* the reaction CH3OH* → CH3O* + H* on Rh(211): harmonic transition-state theory on r2SCAN+rVV10//rev-vdW-DF2 (remark: the same calculation in rev-vdW-DF2 missed its lab check on barriers; the slab's lower magnetic state isn't used) log10 of the rate constant of the forward reaction in s⁻¹ at 200 °C 9.0, log10 of the rate constant of the forward reaction in s⁻¹ at 300 °C 9.6, log10 of the rate constant of the forward reaction in s⁻¹ at 400 °C 10.1, log10 of the reverse rate constant in s⁻¹ at 300 °C, per site at unit coverages 3.9, reactive sticking coefficient at 300 °C (log10) 0.0
* the reaction cyclo[C(C)CHCHCHCH]* → cyclo[C(C)CCHCHCH]* + H* on Ir(211): harmonic transition-state theory on RPBE//rev-vdW-DF2 log10 of the rate constant of the forward reaction in s⁻¹ at 200 °C 4.4, log10 of the rate constant of the forward reaction in s⁻¹ at 300 °C 5.9, log10 of the rate constant of the forward reaction in s⁻¹ at 400 °C 7.0, log10 of the reverse rate constant in s⁻¹ at 300 °C, per site at unit coverages 4.9
* surface step SiHCl2(ads) → SiHCl(ads) + Cl(ads) on CsCl-structured RuSi(110) with mixed Ru/Si termination: harmonic transition-state theory on RPBE//rev-vdW-DF2 log10 of the rate constant of the forward reaction in s⁻¹ at 200 °C 3.9, log10 of the rate constant of the forward reaction in s⁻¹ at 300 °C 5.4, log10 of the rate constant of the forward reaction in s⁻¹ at 400 °C 6.5, log10 of the reverse rate constant in s⁻¹ at 300 °C, per site at unit coverages 10.7
* CHCCHCHCHO + O → CHCCHCHCO + OH reaction with all species adsorbed on Mo(110): harmonic transition-state theory on r2SCAN+rVV10//rev-vdW-DF2 (remark: the same calculation in rev-vdW-DF2 missed its lab check on barriers) log₁₀(k_1/s⁻¹), forward step, per site with θ = 1 for each adsorbed reactant, T = 200 °C -1.9, log₁₀(k_1/s⁻¹), forward step, per site with θ = 1 for each adsorbed reactant, T = 300 °C 0.8, log₁₀(k_1/s⁻¹), forward step, per site with θ = 1 for each adsorbed reactant, T = 400 °C 2.6, log10 of the reverse rate constant in s⁻¹ at 300 °C, per site at unit coverages 4.9
* the reaction CoH(PF3)* → Co(PF3)* + H* on Co(0001): harmonic transition-state theory on rev-vdW-DF2 (remark: this method missed its lab check on barriers; a ligand is bound by another atom than usual) log10 of the rate constant of the forward reaction in s⁻¹ at 200 °C 12.5, log10 of the rate constant of the forward reaction in s⁻¹ at 300 °C 12.6, log10 of the rate constant of the forward reaction in s⁻¹ at 400 °C 12.7
* surface reaction cyclo[CH2CH2CH2CH2CH2CH](ads) → cyclo[CH2CH2CH2CH2CHCH](ads) + H(ads) on Ru(10-15): harmonic transition-state theory on rev-vdW-DF2 (remark: this method missed its lab check on barriers) log10 of the rate constant of the forward reaction in s⁻¹ at 200 °C 12.9, log10 of the rate constant of the forward reaction in s⁻¹ at 300 °C 13.0, log10 of the rate constant of the forward reaction in s⁻¹ at 400 °C 13.0, log10 of the reverse rate constant in s⁻¹ at 300 °C, per site at unit coverages 6.6
* splitting of chemisorbed MoO(OH) into adsorbed MoO2 and a hydrogen adatom on Si-terminated Mo3Si(110): harmonic transition-state theory on rev-vdW-DF2 (remark: this method missed its lab check on barriers) log10 of the rate constant of the forward reaction in s⁻¹ at 200 °C 5.1, log10 of the rate constant of the forward reaction in s⁻¹ at 300 °C 6.5, log10 of the rate constant of the forward reaction in s⁻¹ at 400 °C 7.5, log10 of the reverse rate constant in s⁻¹ at 300 °C, per site at unit coverages 3.3
* splitting of chemisorbed SiBr3Cl into adsorbed SiBr3 and a chlorine adatom on Si-terminated NbSi2(10-12): harmonic transition-state theory on r2SCAN+rVV10//rev-vdW-DF2 (remark: the same calculation in rev-vdW-DF2 missed its lab check on barriers; the path may rise further; only an estimate, as no saddle converged) log10 of the rate constant of the forward reaction in s⁻¹ at 200 °C 7.9, log10 of the rate constant of the forward reaction in s⁻¹ at 300 °C 8.7, log10 of the rate constant of the forward reaction in s⁻¹ at 400 °C 9.2, log10 of the reverse rate constant in s⁻¹ at 300 °C, per site at unit coverages -3.0, reactive sticking coefficient at 300 °C (log10) -4.3